Formula & Space group & Method & Remark & E$_f$ [eV per atom] \\
\hline
B3N2P & C222 & PET-MAD-S 1.6 (machine-learned potential) & - & -0.5 \\
CaPd3Au2 & P6/mmm & SCAN & doubtful: it includes the strain energy of another functional's geometry & -0.5 \\
monoclinic SnPb$_2$BaTe$_4$ & P2/m, No. 10 & r2SCAN+SOC & doubtful: it includes the strain energy of another functional's geometry & -0.8 \\
trigonal ZrGe$_2$O$_6$ & P$\bar{3}$1m, No. 162 & r²SCAN & - & -2.5 \\
trigonal Al$_4$Ga$_2$AsSb$_5$ & P3m1, No. 156 & mBEEF & - & -0.3 \\
orthorhombic Ru$_2$WNbTa$_2$ & Cmmm, No. 65 & r2SCAN+SOC & - & -0.3 \\
tetragonal Al$_5$CuHf & P4/mmm, No. 123 & DFT-LDA & - & -0.3 \\
orthorhombic Li$_2$GeSe$_2$Te & Imm2, No. 44 & HSE & - & -0.8 \\
cubic SnK$_2$H$_6$ & Fm$\bar{3}$m, No. 225 & HSE & doubtful: it includes the strain energy of another functional's geometry & 0.0 \\
tetragonal CuIr$_2$Ti & I4/mmm, No. 139 & revTPSS & doubtful: it includes the strain energy of another functional's geometry & -0.4 \\
tetragonal Au$_5$AgPt$_2$ & I4/mmm, No. 139 & LAK & doubtful: it includes the strain energy of another functional's geometry & 0.0 \\
KNaHgF6 & P312 & HSE & - & -1.7 \\